1. Ta5N6 [P63/mcm], zirconium dissolved at low concentration: r²SCAN E_sol(Zr) -3.45 eV, enthalpy of dissolution per Zr atom at saturation -0.56 eV, volume change per Zr solute atom 2.9 Å³